First-principles data

[PBEsol] Cd4TlO5 in I4/m: magnetic moment = 0.00 μB/atom
[r2SCAN] Al2Os3Ge3 in P-4n2: magnetic moment = 0.00 μB/atom
[r2SCAN+U] Sr6Ni5O15 in R32: density ρ = 5.46 g/cm³, energy above the lowest-energy combination of other phases = 9 meV per atom
[HSE06] Er2Rb3Cl9 in P-3m1 (remark: 4f levels left out): theoretical direct band gap = 6.05 eV, theoretical band gap with SOC = 5.91 eV
[r2SCAN] ZnGaPS in R3m: modulus of rigidity = 46 GPa, Young's modulus (Y) = 115 GPa
[r2SCAN+rVV10] GaIr2Sc in Fm-3m: atomic volume = 14.8 Å^3/atom
[r2SCAN] GaScO3 in P63cm: atomic volume = 10.9 Å^3/atom
[PBEsol, from the optical spectrum] MgPt2Al4 in R-3m, wavelength: 800, thickness: 10: plasma frequency ωp of the free electrons = 6.77 eV
[r2SCAN+rVV10] Cu2Ga4Te7 in C2, (421) surface: E_surf = 0.53 J/m2
[r2SCAN] WTiCu4Na2Te8 in I-4m2: magnetic moment = 0.00 μB/atom
[r2SCAN] IrRhCa in Imma, (0 1 1) surface plane: work function = 2.53 eV
[HSE06] InO4N in P2/c: HSE06 electron DOS mass = 0.67 m0, electron complexity factor (HSE06) = 1.4, HSE06 electron effective mass along the lightest direction = 0.36 m0, largest principal electron effective mass (HSE06) = 2.48 m0, minimum vertical separation between the two lowest conduction bands near the CBM (HSE06) = 1.7 eV, assured electron complexity factor (HSE06) = 1.4
[r2SCAN with the gap of HSE06, with independent particles] 3R-WSe2 in R3m: imaginary part of the film's refractive index at 365 nm = 1.89, film refractive index at 365 nm = 3.97
[a photodiode's simulation (drift-diffusion, with HSE06's gap and AMSET on r2SCAN's bands)] AlZnKAs2 in P3m1, wavelength: 630, thickness: 600, diameter: 10, bias: 0.5, gap: HSE06, bands: semilocal: photodiode f_3dB = 21.57 GHz, quantum efficiency under 630 nm illumination = 64 %, bandwidth × quantum efficiency = 13.70 GHz, photocurrent density at saturation = 3969.4 A/cm²
[r2SCAN+rVV10] Pb4MgS5 in R-3m: theoretical band gap Eg = 0.49 eV
[strained cells' levels (r2SCAN, without spin-orbit coupling)] HgSr2As2 in Cmc21: hole deformation potential = 2.1 eV
[Boltzmann equation in PET-MAD, on a structure that the potential relaxed and DFT didn't] LiCu2VSe4 in P-42m, temperature: 300: coherence fraction κC/κL at 300 K (MLIP, BTE) = 1.03 %, relative contribution of four-phonon processes to the scattering of heat-carrying modes at 300 K, from the Boltzmann transport equation with a machine-learned potential = 18.2 %, phonon mean free path at 50% cumulative lattice thermal conductivity at 300 K (BTE, machine-learning potential) = 63.5 nm, phonon thermal conductivity along a at 300 K from the BTE with MLIP force constants = 7.02 W/m·K, MLIP-based phonon thermal conductivity in the b direction at 300 K from Boltzmann transport theory = 7.02 W/m·K, phonon thermal conductivity along the c axis at 300 K from the BTE with an ML potential = 2.22 W/m·K
[r2SCAN] TiZr2Sc5N8 in R-3m: magnetic moment = 0.00 μB/atom
[r2SCAN+rVV10] Zn2HgRb2GeTe6 in C2/c, temperature: 300: lattice thermal conductivity κL in the c direction at 300 K from the phonon BTE with the r2SCAN functional = 0.22 W/m·K
[r2SCAN+rVV10] Cd2YLiTe4 in P-3m1: heat of formation = -0.97 eV/atom
[Boltzmann equation in PET-OMat, on a structure that the potential relaxed and DFT didn't] YNd3N4 in I-43m, temperature: 300: directionally averaged lattice contribution to the thermal conductivity at 300 K (MLFF + BTE) = 3.03 W/m·K, largest eigenvalue of the κl tensor at 300 K (MLIP + BTE) = 3.03 W/m·K, lattice contribution to the thermal conductivity at 300 K, minimized over direction (Boltzmann equation, ML interatomic potential) = 3.03 W/m·K, κL,max/κL,min at 300 K (MLIP, BTE) = 1.00, isotropic average of κl at 300 K in the absence of isotopic disorder (MLFF-based Boltzmann transport calculation) = 3.03 W/m·K, MLIP-predicted mean relative line width of the phonon modes at 300 K from the Peierls-Boltzmann equation = 4.99 %
[r2SCAN] Ca2ScPt7P3 in I-4m2: magnetic moment = 0.00 μB/atom
[HSE06] Mg3BeSi2O8 in R3: theoretical band gap Eg = 6.43 eV
[PBEsol] Rb20Ge5O4 in I222, wavelength: 633, thickness: 10: ΔR between polarizations at 633 nm = 12 points, spectrally averaged (400–700 nm) volume-normalised absorption of a small nanosphere in water = 22.5 μm² per μm³, spectrally averaged (700–1350 nm) volume-normalised absorption of a small nanosphere in water = 35.4 μm² per μm³, mean imaginary relative permittivity ε″ due to interband transitions in the 800–2500 nm range = 6.2
[r2SCAN] ordered Sn0.25Ge0.75O2 in Immm: CB to CB+1 separation ΔE at the CBM k-point = 3.13 eV, smallest energy separation to the next band among states near the valence band maximum = 0.61 eV, smallest principal effective mass of holes = 1.28 m0, highest hole effective mass in any crystal direction = 1.95 m0, splitting between the spin-up and spin-down valence band maxima = 0.00 eV, separation ΔE between the top valence band and the next lower band at the hole band edge = 0.75 eV
[r2SCAN] Bi8BaO in P-3m1: atomic volume = 35.0 Å^3/atom
[r2SCAN] Bi13Ta3H4 in Pmma: density ρ = 10.35 g/cm³, energy above the lowest-energy combination of other phases = 86 meV per atom, atomization energy per atom = 3.12 eV/atom, total DOS at the Fermi energy = 0.23 per eV per atom
[r2SCAN+rVV10] CdPrRbSe3 in Cmcm: density ρ = 5.12 g/cm³, energy above the lowest-energy combination of other phases = 17 meV per atom
[HSE06 with spin-orbit coupling where it matters, averaged at 300 K, over all directions] Fe2Sr3O5Cl2 in I4/mmm, carriers: holes (remark: without spin-orbit coupling): direction-averaged hole mass from HSE06 = 1.00 m0
[r2SCAN] BaLiO in P4/nmm, (2 1 0) surface plane: E_surf = 0.45 J/m2
[r2SCAN, from the optical spectrum] Y4BiTe3 in Pm-3m: plasma frequency ωp of the free electrons = 4.83 eV
[r2SCAN] B5PS in P63mc: bulk elastic modulus = 152 GPa